DFT results

According to r2SCAN+rVV10, C16H23NO8 [P1] has an elastic tensor component C24 of 2.4 GPa, an elastic tensor component C25 of 0.5 GPa, an elastic tensor component C26 of 4.4 GPa, an elastic tensor component C34 of -2.0 GPa, an elastic tensor component C35 of -3.2 GPa and an elastic tensor component C36 of 0.0 GPa.
According to DFT-r2SCAN, La₂AgN [Cmcm] has an elastic tensor component C11 of 104 GPa, an elastic tensor component C12 of 48.4 GPa, an elastic tensor component C13 of 52.2 GPa, an elastic tensor component C22 of 112 GPa, an elastic tensor component C23 of 52.1 GPa and an elastic tensor component C33 of 135 GPa.
At the DFT-r2SCAN level, Cu₂In₂SeS₃ [C2] shows an elastic tensor component C11 of 108 GPa, an elastic tensor component C12 of 60.1 GPa, an elastic tensor component C13 of 45.6 GPa, an elastic tensor component C22 of 90.7 GPa, an elastic tensor component C23 of 59.8 GPa and an elastic tensor component C33 of 103 GPa.
At the DFT-r2SCAN level, CaPdGa [Pnma] shows an elastic tensor component C11 of 85.7 GPa, an elastic tensor component C12 of 49.4 GPa, an elastic tensor component C13 of 67.5 GPa, an elastic tensor component C22 of 96.6 GPa, an elastic tensor component C23 of 85.8 GPa and an elastic tensor component C33 of 97.1 GPa.
According to DFT-r2SCAN, CaZnIn [Pnma] has an elastic tensor component C44 of 46.0 GPa, an elastic tensor component C55 of 29.2 GPa and an elastic tensor component C66 of 27.1 GPa.
At the DFT-r2SCAN level, Sr₂YMnS₅ [Cmc2₁] shows an elastic tensor component C44 of 15.3 GPa, an elastic tensor component C55 of 33.4 GPa and an elastic tensor component C66 of 29.8 GPa.
According to DFT-r2SCAN, La₂PtCu₃Ge₄ [P4̄m2] has an elastic tensor component C11 of 162 GPa, an elastic tensor component C12 of 68.3 GPa, an elastic tensor component C13 of 88.2 GPa, an elastic tensor component C33 of 161 GPa, an elastic tensor component C44 of 55.8 GPa and an elastic tensor component C66 of 41.2 GPa.
At the r2SCAN+rVV10 level, C₁₄H₁₁CdClN₄S [P1̄] shows an elastic tensor component C24 of -2.0 GPa, an elastic tensor component C25 of 0.7 GPa, an elastic tensor component C26 of 3.9 GPa, an elastic tensor component C34 of -4.4 GPa, an elastic tensor component C35 of 4.7 GPa and an elastic tensor component C36 of -3.6 GPa.